First-principles data

Crystal & Space group & System & Functional & Remark & Result \\
\hline
Mn$_{8}$CoNi$_{3}$Al$_{4}$ & P$\bar{4}$3m & -0.8% strain applied along the [110] axis & DFT-PBEsol & doubtful & net moment 0.41 μB per atom \\
HgCd2Te3 & Cm & on the lattice of HgZn2Te3 & SG4 & - & calculated band gap 0.58 eV \\
SrMnZn$_{3}$ & Pm$\bar{3}$m & - & DFT (r2SCAN) & not the ground state & net moment 0.00 μB per atom \\
ScMn$_{6}$Al$_{2}$Ge$_{4}$ & P$\bar{6}$m2 & AFM, alternating (0001) planes & DFT (r2SCAN) & doubtful: it includes the strain energy of another functional's geometry & energy relative to the ferromagnetic start 70.49 meV per Mn atom \\